La2PtGe6 (C2/m) / DFT (r2SCAN) / total DOS at the Fermi energy calculated with SOC: 0.22 per eV per atom
CdCl6CrNa (P-31c) / r²SCAN+U+rVV10 / ΔHf: -1.54 eV/atom
O9Os3Y (P2_1/m) / DFT (r2SCAN) / ΔHf: -1.67 eV/atom
F5LiPd (C2/c) / DFT (r2SCAN) / mean atomic volume: 13.3 Å³/atom